According to r2SCAN meta-GGA, IrPtNiAl3 in P4mm has a near-Fermi-level density of states (DOS, window half-width ≈ 0.2 eV) of 0.293 states/eV per atom.
At the r2SCAN meta-GGA level, BaScLiSSe2 in Cmcm shows a static dielectric constant of 17.0.